DFT results

Crystal; Symmetry; Case; Functional; Magnetic moment per atom [μ_B/atom]
SnVS₂Se₂; Pm; two-dimensional crystal, 1 monolayer; DFT (LDA); 0.13
TiKPBr; R3m; (112̄0) slab, thickness t = 3.8 Å; DFT-PBEsol; 0.25